Computed values

Formula & Space group & Functional & Remark & Alloy formation enthalpy from the F-43m parent compounds CdO and MgO [meV atom⁻¹] \\
\hline
Mg3CdO4 & P-43m & PW91 & doubtful: it includes the strain energy of another functional's geometry & 4.705 \\
Cd3MgO4 & P-43m, no. 215 & PW91 & doubtful: it includes the strain energy of another functional's geometry & 3.281 \\